Computed values

Within r2SCAN, alpha-Mn-type Re24Hf5 is found to have a states at the Fermi level of 0.78 per eV per atom. Within r2SCAN, Zn4CuY in Pmma is found to have a states at the Fermi level of 0.40 per eV per atom.